Calculated properties

| crystal | space group | functional | magnetization M [μB/atom] |
|---|---|---|---|
| PaO2Br | #63 | r²SCAN+rVV10 | 0.00 |